[the Boltzmann equation for a metal (r²SCAN, scaled by Ziman's formula, with PBEsol's spin-orbit correction)] Hf2N3Sc [I4/mmm], spin-orbit: if heavy: phonon contribution to the electrical resistivity at 77 K (Ziman formula) = 1.22 μΩ cm
[the Boltzmann equation for a metal (r²SCAN, scaled by Ziman's formula, with PBEsol's spin-orbit correction)] C3Mo4N3Ta2 [Amm2]: phonon contribution to the electrical resistivity at 77 K (Ziman formula) = 0.62 μΩ cm